InBi₂AsTa₄O₁₆ in P1
functional: rVV10
remark: doubtful: it includes the strain energy of another functional's geometry
energy of mixing from InBiTa2O8 and BiAsTa2O8 in the P-1 structure: 3.401 meV/atom